First-principles data

| Formula | Symmetry | Case | Method | Remark | Result |
|---|---|---|---|---|---|
| LiCa$_{2}$AlSe$_{4}$ | I$\bar{4}$ | - | r²SCAN | - | formation energy from the elements -1.62 eV atom⁻¹ |
| PdCuAsSeS | Cmc21 | - | PBEsol | - | density of states within about 0.2 eV of the Fermi energy 0.346 states/eV per atom |
| Pb$_{2}$ZnSnTe$_{4}$ | P2/m | - | N12 | - | volume 30.4 A^3/atom |
| CrAu6In | P4/mmm | spins alternating (100) planes | r²SCAN | - | density of states within about 0.4 eV of the Fermi energy 0.372 states/eV per atom; maximum spin magnetic moment on a single atom 3.966 μB; E − E(FM start) 21.75 meV per Cr atom |
| Ca$_{2}$CrO$_{4}$ | I4/mmm | - | WC | - | density of states within about 0.2 eV of the Fermi energy 0.350 states/eV per atom; spin polarization near the Fermi level 89.87 %; maximum spin magnetic moment on a single atom 1.680 μB |
| CuTiO$_{3}$ | Pnma | - | r²SCAN | doubtful: the gap is so narrow that the bands may be crossed or inverted | calculated E$_{gap}$ 0.10 eV |
| AuCuGaAl | F$\bar{4}$3m | - | SCAN | - | formation energy from the elements -0.16 eV atom⁻¹ |
| CuIn$_{3}$Sb$_{2}$Se$_{2}$ | P$\bar{4}$m2 | - | r²SCAN | - | formation energy from the elements -0.35 eV atom⁻¹ |